{"formula": "Pd₂B", "sg": "Pnnm", "case": "uniaxial strain ε = +2% along [001]", "xc": "HSEsol", "average DOS within approximately ±0.2 eV of the Fermi level [states/eV per atom]": 0.205, "strain energy per atom [meV per atom]": 2.587, "uniaxial stress (tension positive) [GPa]": 3.184}
{"formula": "Ca₂Au₂PSb", "sg": "P3m1", "case": "at a pressure of 4 GPa", "xc": "r²SCAN", "average DOS within approximately ±0.2 eV of the Fermi level [states/eV per atom]": 0.070}
{"formula": "Rb₃ZnF₆", "sg": "P1̄", "case": "lattice parameters set to K₃ZnF₆ values", "xc": "HSE", "remark": "doubtful: this method may have relaxed the cell to another structure than the given one", "average DOS within approximately ±0.2 eV of the Fermi level [states/eV per atom]": 0.527}
{"formula": "Mg₄RhPd", "sg": "P4/mmm", "xc": "r²SCAN+SOC", "average DOS within approximately ±0.2 eV of the Fermi level [states/eV per atom]": 0.334}
{"formula": "NbNi", "sg": "P4/mmm", "case": "lattice parameters set to NbPt values", "xc": "TPSS", "average DOS within approximately ±0.2 eV of the Fermi level [states/eV per atom]": 1.036, "average v_F [10⁵ m/s]": 3.941, "largest atomic spin magnetic moment [Bohr magnetons]": 0.000}
{"formula": "Mn₂FeCo", "sg": "Pmm2", "case": "at a pressure of 4 GPa", "xc": "r²SCAN+SOC", "average DOS within approximately ±0.2 eV of the Fermi level [states/eV per atom]": 1.069}
{"formula": "TaPt", "sg": "P4/nmm", "case": "-1.5% biaxial strain in the (100) plane", "xc": "MS-B86bl", "average DOS within approximately ±0.2 eV of the Fermi level [states/eV per atom]": 0.467, "average v_F [10⁵ m/s]": 5.583, "strain energy per atom [meV per atom]": 6.018, "average in-plane stress (tensile positive) [GPa]": -3.660}
{"formula": "Ta2Si", "sg": "P-3m1", "case": "-3% biaxial strain in the (10-10) plane, other dimensions held", "xc": "GGA-PBEsol", "average DOS within approximately ±0.2 eV of the Fermi level [states/eV per atom]": 0.412, "average v_F [10⁵ m/s]": 5.561, "strain energy per atom [meV per atom]": 43.21, "average in-plane stress (tensile positive) [GPa]": -14.53}
{"formula": "half-Heusler MgPtSb", "xc": "vdW-DF-cx", "average DOS within approximately ±0.2 eV of the Fermi level [states/eV per atom]": 0.418, "average v_F [10⁵ m/s]": 7.959}
{"formula": "infinite-layer CaCuO₂", "case": "biaxially strained by -0.8% in the (110) plane", "xc": "optB86b-vdW", "average DOS within approximately ±0.2 eV of the Fermi level [states/eV per atom]": 0.179, "average v_F [10⁵ m/s]": 6.598, "strain energy per atom [meV per atom]": 1.429, "average in-plane stress (tensile positive) [GPa]": -2.224}
{"formula": "Ni8Sn", "sg": "I4/mmm", "xc": "r²SCAN+rVV10", "average DOS within approximately ±0.2 eV of the Fermi level [states/eV per atom]": 1.089, "spin polarisation of the electronic states near the Fermi level [%]": -62.81, "largest atomic spin magnetic moment [Bohr magnetons]": 0.628}
{"formula": "Ti2PtN", "sg": "R-3m", "case": "on the lattice of Ti2RhN", "xc": "HSE", "average DOS within approximately ±0.2 eV of the Fermi level [states/eV per atom]": 0.392, "average v_F [10⁵ m/s]": 4.992}